DFT results

[DFT (r2SCAN)] Ca1 N2 Ni1 Sn1 [P2_1/m, #11] (remark: the magnetic order is undecided): net moment = 0.07 μB/atom
[r²SCAN+rVV10] Pb3CdZn2O6(OH)6 [Pnc2]: net moment = 0.00 μB/atom
[DFT (r2SCAN)] Be1 O4 Y2 [Pnma, #62]: net moment = 0.00 μB/atom
[HSE06+D3] α-Fe2O3 [R-3c, #167]: net moment = 0.00 μB/atom; vs lab value: saturation moment per atom = 0.002 μB (α (hematite), in a saturating field, along perpendicular to [111], weak ferromagnetic moment of canted antiferromagnet)